Calculated properties

When RuPtNi2Al8 in C2 is calculated with PET-OMat-S (machine-learned potential), the atomic volume is 15.6 Å³/atom.
We ran SevenNet-0 (machine-learned potential) on ordered In₀.₅Al₀.₅P in P4̄m2 (+1% uniaxial strain along [001]) and found that its atomic volume is 23.5 Å³/atom.